First-principles data

RhF6 (g) + 3 Zn(C2H5)2 (g) = Rh (s) + 3 ZnF2 (g) + 3 C2H4 (g) + 3 C2H6 (g) by ωB97M-V with measured sublimation enthalpies (remark: this method missed its lab check) => reaction enthalpy at 298 K -11.67 eV